Computed values

## Mg$_3$ZnSi$_2$O$_8$ (P$\bar{3}$m1)
PET-OMat-S+D3(BJ) (machine-learned potential) results
G$_{VRH}$: 53.35 GPa
Young's modulus E in the Hill approximation: 140.3 GPa
elastic constant C$_{11}$: 167.1 GPa
elastic constant C$_{12}$: 106.7 GPa
elastic constant C$_{13}$: 67.44 GPa
elastic constant C$_{33}$: 345.7 GPa